Simulation summary

Q: What does DD-PBE0 on HSE06 geometries give for interstitial Pt in diamond cubic Si [Fd-3m] (charge +1, spin 1/2, about C2h symmetry, nucleus: Si with 4 Si at 2.32 to 2.58 Å and 1 Pt at 2.39 Å, with the most spin, mean of 2 alike) (remark: probably depends on the cell's size)?
A: The Voronoi atomic spin population ρ is 0.086 electrons.

Q: What does DD-PBE0 on HSE06 geometries give for the (Si_C–V_C) defect complex in 4H-silicon carbide [P6_3mc] (4H polytype, charge -1, spin 1/2, on the quasi-cubic site of C and the quasi-cubic site of C, about C1 symmetry, nucleus: Si with 4 C at 1.87 to 1.89 Å, 3.17 Å from the atom with the most spin)?
A: The Voronoi atomic spin population ρ is 0.005 electrons.

Q: What does DD-PBE0 on HSE06 geometries give for the (La_Hf–H_i) defect complex in monoclinic hafnium oxide (charge +1, spin 1/2, about C1 symmetry, nucleus: Hf with 7 O at 2.00 to 2.32 Å, 2.1 Å from the atom with the most spin)?
A: The Voronoi atomic spin population ρ is -0.013 electrons.